[PBEsol ΔSCF on r2SCAN+rVV10 geometries] surface-hydroxylated m-ZrO2(-111) (4.5 OH_br/nm²), F atom (bonded to C, and to Zr of the surface) of intact adsorbed hexafluorobutadiene, adsorbed at an areal density of 0.75/nm² (remark: not checked against measurements): F 1s core-level binding energy shift ΔEB referenced to F in the 1.31 Å F–C bond of the free C4F6 molecule = -3.39 eV
[r2SCAN] amorphous In2O3, In atom (bonded to 5 O at 2.05 to 2.39 Å), defect-free, quenched sample 6 (remark: such values missed their lab check, which had only other elements; a learned potential made the glass): indium-115 quadrupolar coupling C_Q = -303 MHz, asymmetry parameter of the nuclear quadrupole interaction = 0.86
[RPBE on r2SCAN geometries] RuSi (ruthenium monosilicide) [Pm-3m], Hf diffusion by exchange with a vacancy, substitutional on the Ru site, paired with V_Ru (remark: not checked against measurements; an upper bound; activation energies built on it missed their lab check): barrier to long-range 3D migration = 3.14 eV, highest saddle-point energy for solute jumps, relative to the most stable solute–vacancy pair = 2.64 eV
[r2SCAN] amorphous indium gallium zinc oxide with an atomic ratio of In:Ga:Zn = 1:4:1, Ga atom (neighbours O at 1.83, 1.85, 1.89 and 1.94 Å; nearest metal Ga at 3.13 Å; 4.45 Å from the defect) at an O vacancy (charge +1; the missing O was bonded to 2 Ga and 1 Zn; nearest metals Ga at 1.7 Å, Ga at 2.5 Å, Zn at 2.6 Å, Ga at 2.9 Å and Ga at 3.5 Å) (remark: a learned potential made the glass; it may ionize in a larger cell; this form is never the stable one in HSE06): atomic s spin population ρs in the PAW sphere = 0.009 electrons, p-projected spin density integrated over the atomic PAW sphere = 0.006 electrons, atomic d spin population ρd within the PAW radius = 0.001 electrons
[r2SCAN] substitutional Au on the Ta site in amorphous TaB2, arithmetic mean over sites (remark: not checked against measurements; a learned potential made the glass; some hops differ from the host atom's; only 2 sites gave a value; sites were chosen for an easy hop of the host's atom): energy gained on bringing a Ta vacancy from far away to a neighbouring site = 0.36 eV
[a mean-field microkinetic model on optB88-vdW//rev-vdW-DF2 (worse than guessing on published processes)] thermal ALD of RuAl on Al/Ru-terminated RuAl(110) from Ru(acac)2(CO)2, then Al(CH3CH(CH2)CH3)3, doses: 10 Pa for 2 s then 100 Pa for 10 s, with 5 s purges, acac: acetylacetonate (remark: this model missed its lab check; the model has no sink for the precursor's carbon, so any that stays limits growth; no growth of RuAl, with solid C favoured; that may be false, as this functional puts deposition too far uphill; not yet steady): net Al atom uptake per ALD cycle at 400 °C = 0.32 atoms/nm², net Ru atom uptake per ALD cycle at 400 °C = 0.00 atoms/nm²
[harmonic transition-state theory on r2SCAN+rVV10//rev-vdW-DF2] *NH3 → *NH2 + *H on Mo(321) predosed with iodine to 6.3 atoms nm⁻², in-plane cell area 1.11 nm² (remark: the same calculation in rev-vdW-DF2 missed its lab check on clean surfaces' barriers; the barrier may be too high, as the path starts above the reactants' lowest state; the layer rearranges into a higher form than its reference, and a lower one may exist; any barrier to entering the layer is left out): log10(reaction probability per collision from the gas) at 300 °C, site blocking by the layer ignored = -2.4
[r2SCAN+rVV10//rev-vdW-DF2] AlI adsorbed on Al/Cu-terminated θ-CuAl2 (101) slab (remark: the same calculation in rev-vdW-DF2 missed its lab check): adsorption energy, with more negative values meaning stronger binding = -2.50 eV, formation energy E_f with respect to solid aluminum and gaseous HI and H2 = -1.64 eV
[PBEsol ΔSCF on r2SCAN+rVV10 geometries] pristine Co(0001), surface Co atom (bonded to 9 Co, and to 2 C and Ru of the adsorbate; 0.3 Å above the adsorbate-free surface's top heavy atom) beside intact adsorbed RuCp2, adsorbed at an areal density of 1.19/nm² (remark: its lab check passed, but had no case like this; partly dissociated, with a bond stretched by over 18%; at best metastable, as a reacted form is lower; about the mean of a spin-split line): Co 2p3/2 chemical shift referenced to the substrate's own Co 2p3/2 line = -0.07 eV
[r2SCAN] amorphous In-Ga oxide (In:Ga = 2:1), Ga atom (bonded to 5 O at 1.84 to 2.09 Å), defect-free, quenched sample 4 (remark: such values missed their lab check; a learned potential made the glass): ⁷¹Ga C_Q = 23.0 MHz, asymmetry parameter of the nuclear quadrupole interaction = 0.59
[HSE06 ΔSCF] m-HfO2(001) on a-SiO2, O atom (bonded to 2 Si at 1.61 to 1.67 Å with an angle of 131°; 3.4 Å from the defect's centre; 2.7 Å into the amorphous SiO2 from the interface) at an O vacancy with added 2 F (charge 0; 0.1 Å into the amorphous SiO2 from the interface) in a stack (remark: atoms' shifts narrowly missed their lab check; one small model of the interface; atoms move off their sites): O 1s core-level shift relative to the same atom in the defect-free structure = -0.03 eV
[r2SCAN] AlN (aluminum nitride), Mg–H defect pair (Mg_Al–H_i), spin magnetic moments of 1 and 0 μB in charge states +1 and 0, respectively (remark: one charge would lose its carrier to a band; such barriers missed their lab check, and real ones can be far lower): classical barrier to hole trapping by the defect in charge state 0, from configuration-coordinate curves = 0.21 eV
[RPBE//r2SCAN+rVV10] ZnF2 (bulk) [P42/mnm], etch reaction ZnF2(s) + PEt3(g) → ZnF2(PEt3)(g) (remark: only r2SCAN+rVV10 has a lab check's verdict): overall ΔE per removed atom = 0.45 eV
[ωB97M-V without VV10//ωB97X-D3(BJ)] gaseous CoCp(py), name: (cyclopentadienyl)(pyridine)cobalt: magnitude of the dipole moment = 6.97 D
[PBE0-D3(BJ)/SMD//B3LYP-D4 with no outer waters and a literature proton hydration energy] aqueous equilibrium [MoO2(HPO4)(OH)(H2O)2]⁻ ⇌ [MoO3(HPO4)]²⁻ + 2 H2O + H⁺, ligand, in any protonation state: phosphate (remark: the same calculation in ωB97M-V/SMD missed its lab check; the method's mean absolute error on like measurements is 4.1 log units): acid ionization constant (pK_a) at 25 °C = 2.0
[r2SCAN ΔSCF on r2SCAN+rVV10 geometries] pristine Cu(100), N atom (bonded to N and O, and to Cu of the surface) of intact adsorbed N2O, adsorbed at an areal density of 0.99/nm² (remark: at best metastable, as a reacted form is lower): BE(N 1s) relative to the Fermi edge with single-line experimental calibration = 399.81 eV
[r2SCAN+rVV10 on rescaled r2SCAN geometries] RuO2 [P42/mnm], F trapped at a vacancy of O (remark: not checked against measurements; run without spin, though r2SCAN would give the crystal moments): log10 of the vacancy-to-host-atom ratio at which half of the fluorine is trapped at 100 °C = -86.1, log10 of the vacancy-to-host-atom ratio at which half of the fluorine is trapped at 400 °C = -47.5, log10 of the vacancy-to-host-atom ratio at which half of the fluorine is trapped at 800 °C = -29.6
[r2SCAN+rVV10] SiMe4 adsorbed on bare bixbyite Y2O3(111), not dissociated, surface concentration 0.52E14 cm-2 (remark: not checked against measurements): Ead (negative values indicate attraction to the surface) = -0.80 eV
[r2SCAN on r2SCAN+rVV10 geometries] borophosphosilicate glass with three B and two P to 14 Si (modelled as Si28B6P4O75), reaction P-O + H2S → P-SH + H-O of one molecule with one P-O bond, at one 1.57 Å bond picked as typical, with the attacked P bonded to 4 O, and the leaving O to 1 P and 1 Si at an angle of 123° to the bond (remark: not checked against measurements; the glass is a bond-switching model): encounter complex energy relative to the infinitely separated molecule and glass = 0.00 eV
[TASK] N_O near the a-HfO2/a-InGa3Zn2O8 interface, a-InGa3Zn2O8 side, 1.5 Å from interface 1, local coordination 2 Ga + 1 Hf (remark: one site in one model; a nearby site is lower; a lower state of another sort isn't counted; includes a wider rearrangement of the stack; not converged with the cell's size; an unsure charge correction; the same calculation in HSE06 missed its lab check): effective correlation energy U (negative for negative-U behavior), charge state +2 = -1.60 eV
[r2SCAN] ScAl7N8 [Cm], Cd on the Al site (CdAl), chemically ordered alloy, 2a site, 4 N neighbors, mean bond length 1.91 Å: net atomic charge of Cd from Bader analysis, defect charge state 0 = 0.97 e, net atomic charge of Cd from Bader analysis, defect charge state -1 = 0.93 e
[rev-vdW-DF2] CH2 adsorbed on (111)-oriented iridium after prior adsorption of 1.9 C₅H₅ groups per nm², in-plane cell area 1.61 nm² (remark: an adsorbed state may be short-lived; the layer has a lower arrangement that the search missed): shortest C-Ir distance (adsorbate C, surface Ir) = 2.08 angstrom, length of the C–H bond in the adsorbed state = 1.10 angstrom
[rev-vdW-DF2] a bilayer of α-In2Se3-type In2S3 (fourfold side up) on α-In2Se3-type In2S3 (fourfold side down) in AbBcA BaCcB stacking, at +2% biaxial strain, sites lettered from the bottom, anions in capitals (remark: not checked against measurements): vdW gap d_vdW (atomic plane to atomic plane) = 2.842 angstrom, electrostatic potential difference (vacuum above minus vacuum below) = 4.0 mV, rigid-layer shear mode frequency = 16.5 cm⁻¹, interlayer breathing mode frequency in the rigid-layer approximation = 26.4 cm⁻¹, average electrostatic potential at the top-layer atoms relative to the bottom-layer atoms = 4.3 mV
[r2SCAN] amorphous indium gallium zinc oxide with an atomic ratio of In:Ga:Zn = 2:1:2, Zn atom (bonded to 5 O at 1.98 to 2.49 Å), melt-quench model no. 6, without defects (remark: such values missed their lab check; a learned potential made the glass): ⁶⁷Zn quadrupole coupling constant (C_Q) = 25.7 MHz, asymmetry parameter of the nuclear quadrupole interaction = 0.27